Simulation summary

1. monoclinic HfO2, Ba–H complex (Ba_Hf–H_i), charge 0, spin 1/2, about C1 symmetry, nucleus: Hf with 7 O at 2.00 to 2.77 Å, 2.77 Å from the atom with the most spin: hybrid DFT (HSE06) (remark: this charge is never the stable one; the isotropic part lacks core polarization) principal ¹⁷⁷Hf hyperfine value (smallest in size) -14.2 MHz, principal ¹⁷⁷Hf hyperfine value (middle in size) -14.9 MHz, principal ¹⁷⁷Hf hyperfine value (largest in size) -15.3 MHz